Simulation summary

crystal, case, method, remark, "surface energy σ (mean of both faces, relative to the equally strained crystal) [J/m²]", total energy minus that of the strain-free bulk P21/c structure [meV per cation], "parent-crystal energy at the film's strain, referenced to the bulk monoclinic P21/c phase at zero strain [meV per cation]", magnitude of the vacuum potential step across the slab [eV]
a free-standing (001) film of 6 cation layers cut from monoclinic (P21/c) ZrO2, "at -3% biaxial strain, bare", HSE06 on r²SCAN+rVV10 geometries, not checked against measurements, 1.33, 422.3, 71.5, 0.00